Simulation summary

With r²SCAN+rVV10, we obtain for Ga$_{2}$SeS (No. 164) a phonon contribution to the Helmholtz free energy (T = 50 K) of 35 meV/atom, a phonon contribution to the Helmholtz free energy (T = 100 K) of 31 meV/atom, a phonon contribution to the Helmholtz free energy (T = 200 K) of 13 meV/atom, a phonon contribution to the Helmholtz free energy (T = 298 K) of -16 meV/atom, a phonon contribution to the Helmholtz free energy (T = 600 K) of -145 meV/atom and a phonon contribution to the Helmholtz free energy (T = 1000 K) of -376 meV/atom.

With r²SCAN+U+rVV10, we obtain for O1-nickel dioxide a phonon contribution to the Helmholtz free energy (T = 50 K) of 89 meV/atom, a phonon contribution to the Helmholtz free energy (T = 100 K) of 89 meV/atom, a phonon contribution to the Helmholtz free energy (T = 200 K) of 84 meV/atom, a phonon contribution to the Helmholtz free energy (T = 298 K) of 75 meV/atom, a phonon contribution to the Helmholtz free energy (T = 600 K) of 15 meV/atom and a phonon contribution to the Helmholtz free energy (T = 1000 K) of -117 meV/atom.

Calculations on Sr2CoTaO6 (Fm-3m) with r²SCAN+U yield a phonon contribution to the Helmholtz free energy (T = 50 K) of 64 meV/atom, a phonon contribution to the Helmholtz free energy (T = 100 K) of 62 meV/atom, a phonon contribution to the Helmholtz free energy (T = 200 K) of 52 meV/atom, a phonon contribution to the Helmholtz free energy (T = 298 K) of 35 meV/atom, a phonon contribution to the Helmholtz free energy (T = 600 K) of -56 meV/atom and a phonon contribution to the Helmholtz free energy (T = 1000 K) of -232 meV/atom.

With r2SCAN meta-GGA, we obtain for GdCuOSe (No. 129) a phonon contribution to the Helmholtz free energy (T = 50 K) of 35 meV/atom, a phonon contribution to the Helmholtz free energy (T = 100 K) of 31 meV/atom, a phonon contribution to the Helmholtz free energy (T = 200 K) of 10 meV/atom, a phonon contribution to the Helmholtz free energy (T = 298 K) of -21 meV/atom, a phonon contribution to the Helmholtz free energy (T = 600 K) of -157 meV/atom and a phonon contribution to the Helmholtz free energy (T = 1000 K) of -396 meV/atom.

With r²SCAN+U, we obtain for MnAlCrO$_{4}$ (No. 74) a phonon contribution to the Helmholtz free energy (T = 50 K) of 78 meV/atom, a phonon contribution to the Helmholtz free energy (T = 100 K) of 77 meV/atom, a phonon contribution to the Helmholtz free energy (T = 200 K) of 72 meV/atom, a phonon contribution to the Helmholtz free energy (T = 298 K) of 60 meV/atom, a phonon contribution to the Helmholtz free energy (T = 600 K) of -9 meV/atom and a phonon contribution to the Helmholtz free energy (T = 1000 K) of -155 meV/atom.

With r²SCAN+rVV10, we obtain for Sr$_{2}$BiGaSe$_{5}$ (No. 36) a phonon contribution to the Helmholtz free energy (T = 50 K) of 22 meV/atom, a phonon contribution to the Helmholtz free energy (T = 100 K) of 16 meV/atom, a phonon contribution to the Helmholtz free energy (T = 200 K) of -10 meV/atom, a phonon contribution to the Helmholtz free energy (T = 298 K) of -48 meV/atom, a phonon contribution to the Helmholtz free energy (T = 600 K) of -206 meV/atom and a phonon contribution to the Helmholtz free energy (T = 1000 K) of -477 meV/atom.

With r²SCAN+U, we obtain for WMoO4 (Cmmm) a phonon contribution to the Helmholtz free energy (T = 50 K) of 71 meV/atom, a phonon contribution to the Helmholtz free energy (T = 100 K) of 70 meV/atom, a phonon contribution to the Helmholtz free energy (T = 200 K) of 62 meV/atom, a phonon contribution to the Helmholtz free energy (T = 298 K) of 48 meV/atom, a phonon contribution to the Helmholtz free energy (T = 600 K) of -32 meV/atom and a phonon contribution to the Helmholtz free energy (T = 1000 K) of -192 meV/atom.

Calculations on Nb$_{2}$Te$_{3}$ (No. 12) with r²SCAN+rVV10 yield a phonon contribution to the Helmholtz free energy (T = 50 K) of 25 meV/atom, a phonon contribution to the Helmholtz free energy (T = 100 K) of 21 meV/atom, a phonon contribution to the Helmholtz free energy (T = 200 K) of -2 meV/atom, a phonon contribution to the Helmholtz free energy (T = 298 K) of -36 meV/atom, a phonon contribution to the Helmholtz free energy (T = 600 K) of -183 meV/atom and a phonon contribution to the Helmholtz free energy (T = 1000 K) of -438 meV/atom.

Calculations on alpha-Zn3P2 (P42/nmc) with r2SCAN meta-GGA yield a phonon contribution to the Helmholtz free energy (T = 50 K) of 33 meV/atom, a phonon contribution to the Helmholtz free energy (T = 100 K) of 29 meV/atom, a phonon contribution to the Helmholtz free energy (T = 200 K) of 8 meV/atom, a phonon contribution to the Helmholtz free energy (T = 298 K) of -23 meV/atom, a phonon contribution to the Helmholtz free energy (T = 600 K) of -159 meV/atom and a phonon contribution to the Helmholtz free energy (T = 1000 K) of -399 meV/atom.

With r2SCAN meta-GGA, we obtain for AgHg$_{2}$AlS$_{4}$ (No. 121) a phonon contribution to the Helmholtz free energy (T = 50 K) of 33 meV/atom, a phonon contribution to the Helmholtz free energy (T = 100 K) of 26 meV/atom, a phonon contribution to the Helmholtz free energy (T = 200 K) of 1 meV/atom, a phonon contribution to the Helmholtz free energy (T = 298 K) of -33 meV/atom, a phonon contribution to the Helmholtz free energy (T = 600 K) of -181 meV/atom and a phonon contribution to the Helmholtz free energy (T = 1000 K) of -436 meV/atom.

Calculations on sodium iron arsenide (No. 129) with r2SCAN meta-GGA yield a phonon contribution to the Helmholtz free energy (T = 50 K) of 31 meV/atom, a phonon contribution to the Helmholtz free energy (T = 100 K) of 27 meV/atom, a phonon contribution to the Helmholtz free energy (T = 200 K) of 9 meV/atom, a phonon contribution to the Helmholtz free energy (T = 298 K) of -19 meV/atom, a phonon contribution to the Helmholtz free energy (T = 600 K) of -151 meV/atom and a phonon contribution to the Helmholtz free energy (T = 1000 K) of -385 meV/atom.

Calculations on InAlSe$_{3}$ (No. 36) with r²SCAN+rVV10 yield a phonon contribution to the Helmholtz free energy (T = 50 K) of 30 meV/atom, a phonon contribution to the Helmholtz free energy (T = 100 K) of 25 meV/atom, a phonon contribution to the Helmholtz free energy (T = 200 K) of 4 meV/atom, a phonon contribution to the Helmholtz free energy (T = 298 K) of -28 meV/atom, a phonon contribution to the Helmholtz free energy (T = 600 K) of -170 meV/atom and a phonon contribution to the Helmholtz free energy (T = 1000 K) of -417 meV/atom.